the aqueous-phase water attack that cleaves the Si-O bond of a low-k carbon-doped oxide model (the Si(CH3)(OH)2-OSiH3 cluster) (associative route in pure H₂O, 6 explicit waters in addition to the reactants) was studied in PBE0-D3(BJ)/SMD//B3LYP-D4 (remark: this method missed its lab check), where its Gibbs energy of the reactant complex relative to the separated reactants (25 °C) equals 0.1 kJ/mol, its Gibbs energy of the intermediate relative to the separated reactants (adduct, 25 °C) equals 84.3 kJ/mol, its Gibbs energy of the second transition state relative to the separated reactants (Si-O breaks, 25 °C) equals 91.9 kJ/mol and its Gibbs energy of the product complex relative to the separated reactants (25 °C) equals 20.4 kJ/mol.
Within r²SCAN-D4/SMD//B3LYP-D4, the aqueous cleavage of the Cd-Te bond of Cd(OH)(H2O)2-TeH (a cluster model of CdTe) by HF (3 further explicit waters, etchant at 1 mol/L, a path on which the metal first binds the new group) (remark: this method missed its lab check; a structure keeps a stray imaginary mode; includes the metal's uptake of water; the metal may hold too few waters) is found to have a Gibbs energy of the reactant complex relative to the separated reactants (25 °C) of -47.0 kJ/mol, a Gibbs energy of the first transition state relative to the separated reactants (Cd-F forms, 25 °C) of -31.8 kJ/mol, a Gibbs energy of the intermediate relative to the separated reactants (with the bond whole and a new group other than water on the metal, 25 °C) of -48.0 kJ/mol, a Gibbs energy of the second transition state relative to the separated reactants (Cd-O forms and Cd-Te breaks, 25 °C) of 21.2 kJ/mol and a Gibbs energy of the product complex relative to the separated reactants (25 °C) of 8.0 kJ/mol.
Within ωB97M-V/SMD//B3LYP-D4, the aqueous oxidation of the Si-Si bond of SiF3-Si(SiH3)2GeH3 (a cluster model of SiGe) by peracetic acid (3 further explicit waters, etchant at 1 mol/L, multistep oxidation) (remark: this method missed its lab check) is found to have a Gibbs energy of the reactant complex relative to the separated reactants (25 °C) of 24.3 kJ/mol, a Gibbs energy of the first transition state relative to the separated reactants (Si-O forms and H transfer, 25 °C) of 31.7 kJ/mol, a Gibbs energy of the intermediate relative to the separated reactants (adduct, 25 °C) of 22.2 kJ/mol, a Gibbs energy of the second transition state relative to the separated reactants (Si-O forms, Si-Si breaks, O-O breaks and H transfer, 25 °C) of 42.8 kJ/mol and a Gibbs energy of the product complex relative to the separated reactants (25 °C) of -488.8 kJ/mol.
Within ωB97M-V/C-PCM//B3LYP-D4, the breaking of the Ga-O bond in a cluster model of Ga2O3, Ga(OH)F(H2O)-OGa(OH)2(H2O), on reaction with HF in the aqueous phase (3 additional explicit H₂O, etchant at 1 mol L⁻¹, path starting with binding of the new group at the metal center) (remark: this method missed its lab check; includes the metal's uptake of water; the metal may hold too few waters; forms with a further bridge, which can be much lower, were left out) is found to have a Gibbs energy of the reactant complex relative to the separated reactants (25 °C) of -39.9 kJ/mol, a Gibbs energy of the first transition state relative to the separated reactants (Ga-F forms and H transfer, 25 °C) of -5.7 kJ/mol and a Gibbs energy of the product complex relative to the separated reactants (25 °C) of -34.9 kJ/mol.